formula & space group & system & functional & remark & formation energy per atom [eV per atom] \\
\hline
PtNiCu2 & Cm & - & DFT (PBE) & doubtful: it includes the strain energy of another functional's geometry & -0.04 \\
SnPtSe4 & - & sheet & DFT (PBE) & - & -0.38 \\
RuCoNiAl3 & P3m1 & - & PET-OMat-S (machine-learned potential) & - & -0.65 \\
Cu2CoF5 & C2/c & - & PBE+U & - & -1.86 \\
VMoSi4 & P2 & - & DFT (PBE) & - & -0.48 \\
ordered In0.5Ga0.5Te & P-6m2 & - & PET-OMAD-S+D3(BJ) (machine-learned potential) & - & -0.22 \\
FeCo2PdB4 & Pm & - & DFT (PBEsol) & - & -0.34 \\
CaCu2P2 & I4/mmm & - & PET-OMat-S (machine-learned potential) & - & -0.59 \\
BeZnSe2 & P3m1 & - & MACE-MPA-0 (machine-learned potential) & - & -0.72 \\
GaAlO3 & Cm & - & DFT (PBE) & - & -2.41 \\
zinc tin nitride & R-3m & - & DFT (PBE) & doubtful: it includes the strain energy of another functional's geometry & 0.33 \\
RhCo & P-6m2 & - & DFT (PBE) & - & 0.05 \\